[GGA-PBEsol] monoclinic P21/c HfO2 co-doped with Ca (3.12%) and W (3.12%) on the cation sublattice, relaxed lattice parameters and positions (zero stress), one Hf30CaWO64 SQS, no configurational averaging (remark: not checked against measurements): energy relative to the polar Pca21 phase = -55.0 meV per formula unit